Calculations on one triplet O2 molecule in Ta3N5 glass (at one cell's lowest site, centred 1.89 Å from the nearest atom of the undisturbed glass, closest contact O to N 2.27 Å, at rest) with r2SCAN+rVV10 (remark: a learned potential made the glass; bonds of the glass change; the search can miss sites where the gas takes an electron or reacts; for the intact gas, which may also react with the glass; the gas is partly an ion, which semilocal DFT favours; some of the gas's spin passes to the glass) yield a net Bader charge on the molecule of -0.96 e, a fraction of the free-molecule spin retained on the molecule of 0.35, an intramolecular bond distance of 1.372 Å, a largest single-atom displacement of the glass network of 1.18 Å, a distortion energy of the glass matrix of 1.76 eV and a residual E_strain (gas removed) of 0.32 eV. Calculations on one triplet O2 molecule in Hf2Si2O5N2 glass (at one cell's bottleneck, centred 1.77 Å from the nearest atom of the undisturbed glass, closest contact O to O 2.32 Å, at the transition state) with r2SCAN+rVV10 (remark: a learned potential made the glass; bonds of the glass change; the search can miss sites where the gas takes an electron or reacts; for the intact gas, which may also react with the glass; what the saddle joins is unconfirmed; the top is approximate, as no saddle converged) yield a net Bader charge on the molecule of -0.17 e, a fraction of the free-molecule spin retained on the molecule of 0.91, an intramolecular bond distance of 1.231 Å, a largest single-atom displacement of the glass network of 0.66 Å and a distortion energy of the glass matrix of 1.38 eV.